Simulation summary

[r²SCAN+rVV10] (10-10)-oriented AlN whose outermost Al atoms each carry one NH2 and whose outermost N atoms each carry one H, surface N atom (bonded to 2 H and Al, and to Hf of the adsorbate; 0.1 Å above the adsorbate-free surface's top heavy atom) beside the adsorbed product of the step N-H* + HfCl4 → N-HfCl3* + HCl, adsorption density 1.08 nm⁻² (remark: the product may have lower forms): nitrogen–hydrogen bond length = 1.02 angstrom, nitrogen–aluminum bond length = 1.90 angstrom, N–Hf bond length to the adsorbate = 2.33 angstrom
[r²SCAN+rVV10] CoSi2(111) without adsorbates, its outer trilayer consisting of one Co plane between two Si planes, N atom (in C8H21N2Si; bonded to H, C and Si) of reacted SiH2(NHtBu)2 (split into C8H21N2Si (on Co and Si) and H (on Co and Si)), adsorption density 0.91 nm⁻² (remark: other products may be lower): nitrogen–hydrogen bond length = 1.01 angstrom, nitrogen–carbon bond length = 1.48 angstrom, nitrogen–silicon bond length = 1.71 angstrom, height above the topmost non-hydrogen atom of the adsorbate-free surface = 2.8 angstrom
[r²SCAN+rVV10] β-Si3N4(0001) with 6.0 Cl and 6.0 NH per nm², surface N atom (bonded to H and 2 Si; 1.9 Å below the surface's top heavy atom; one of 9 alike): nitrogen–hydrogen bond length = 1.01 angstrom, shortest N–Si bond length = 1.69 angstrom, N-Si bond length (max) = 1.70 angstrom
[r²SCAN+rVV10] Ir(111) surface with a 1/4 ML (2×2) oxygen overlayer in fcc hollow sites, N atom (bonded to H and 2 C, and to Ir of the surface) of intact adsorbed HNMe2, adsorption density 0.98 nm⁻²: nitrogen–hydrogen bond length = 1.02 angstrom, nitrogen–carbon bond length = 1.48 angstrom, N–Ir bond length to the surface = 2.20 angstrom, height above the topmost non-hydrogen atom of the adsorbate-free surface = 1.1 angstrom
[r²SCAN+rVV10] α-quartz SiO2(0001) with 9.7 geminal silanols per nm², N atom (in C8H26N4Sn; bonded to H, 2 C and Sn) of reacted Sn(NMe2)4 (turned into C8H26N4Sn (with H2 from the slab, on O)), coverage 0.70 per nm² (remark: other products may be lower): nitrogen–hydrogen bond length = 1.02 angstrom, nitrogen–carbon bond length = 1.48 angstrom, nitrogen–tin bond length = 2.32 angstrom, height above the topmost non-hydrogen atom of the adsorbate-free surface = 1.8 angstrom